DFT results

- In3Nb2MoS6 [P-62m], wavelength: 633, thickness: 10: r²SCAN colour coordinate b* -6, chroma 6, flat-surface solar absorptance 53 %, light transmittance τ_v of a layer of thickness 10 nm under daylight illumination 37 %, hyperbolic window width ΔE 0.12 eV, reflectance difference between polarizations at 633 nm 2 points
- NaSc4Se5 [R3m], wavelength: 633, thickness: 200: GGA-PBEsol colour coordinate b* -12, chroma 14, flat-surface solar absorptance 58 %, light transmittance τ_v of a layer of thickness 200 nm under daylight illumination 4 %, hyperbolic window width ΔE 0.06 eV, reflectance difference between polarizations at 633 nm 0 points
- Sr2InN [Cmcm], wavelength: 1064, thickness: 10: GGA-PBEsol colour coordinate b* 1, chroma 6, flat-surface solar absorptance 52 %, light transmittance τ_v of a layer of thickness 10 nm under daylight illumination 32 %, hyperbolic window width ΔE 0.95 eV, reflectance difference between polarizations at 1064 nm 45 points
- MgRh4Ir4 [I4/mmm], wavelength: 633, thickness: 10: GGA-PBEsol colour coordinate b* 2, chroma 2, flat-surface solar absorptance 23 %, light transmittance τ_v of a layer of thickness 10 nm under daylight illumination 12 %, hyperbolic window width ΔE 0.00 eV, reflectance difference between polarizations at 633 nm 5 points
- ZrCu [Pm-3m], wavelength: 633, thickness: 10: GGA-PBE colour coordinate b* 14, chroma 14, flat-surface solar absorptance 40 %, visible light transmittance of a 10 nm thick film 35 %, hyperbolic window width ΔE 0.00 eV
- CaZn2Al2 [I4/mmm], wavelength: 633, thickness: 10: GGA-PBEsol colour coordinate b* 4, chroma 6, flat-surface solar absorptance 36 %, light transmittance τ_v of a layer of thickness 10 nm under daylight illumination 16 %, hyperbolic window width ΔE 0.00 eV, reflectance difference between polarizations at 633 nm 6 points
- Li7Hg [Pm-3], wavelength: 555, thickness: 10: GGA-PBEsol colour coordinate b* 8, chroma 9, flat-surface solar absorptance 16 %, light transmittance τ_v of a layer of thickness 10 nm under daylight illumination 56 %, hyperbolic window width ΔE 0.00 eV, reflectance difference between polarizations at 555 nm 0 points
- BaPt [P63/mmc], wavelength: 1064, thickness: 10: GGA-PBEsol colour coordinate b* -6, chroma 6, flat-surface solar absorptance 57 %, light transmittance τ_v of a layer of thickness 10 nm under daylight illumination 50 %, hyperbolic window width ΔE 0.28 eV, reflectance difference between polarizations at 1064 nm 50 points
- Ag3O4 [P2_1/c], wavelength: 555, thickness: 200: r²SCAN colour coordinate b* -8, chroma 8, flat-surface solar absorptance 63 %, light transmittance τ_v of a layer of thickness 200 nm under daylight illumination 0.0 %, hyperbolic window width ΔE 0.00 eV, reflectance difference between polarizations at 555 nm 12 points
- CaGaAl [P-6m2], wavelength: 300, thickness: 10: GGA-PBEsol colour coordinate b* 12, chroma 12, flat-surface solar absorptance 37 %, light transmittance τ_v of a layer of thickness 10 nm under daylight illumination 25 %, hyperbolic window width ΔE 0.37 eV, reflectance difference between polarizations at 300 nm 24 points
- Zr2SeS2 [C2/m], wavelength: 633, thickness: 200: GGA-PBEsol colour coordinate b* 1, chroma 2, flat-surface solar absorptance 54 %, light transmittance τ_v of a layer of thickness 200 nm under daylight illumination 0.0 %, hyperbolic window width ΔE 0.00 eV, reflectance difference between polarizations at 633 nm 5 points
- AgPd2Te3Se3 [R3], wavelength: 633, thickness: 10: r²SCAN colour coordinate b* 1, chroma 2, flat-surface solar absorptance 24 %, light transmittance τ_v of a layer of thickness 10 nm under daylight illumination 17 %, hyperbolic window width ΔE 0.00 eV, reflectance difference between polarizations at 633 nm 3 points